Calculated properties

Within r2SCAN+rVV10, Rh2Se (Cmcm) is found to have a dNN(Rh–Se) of 2.42 Å.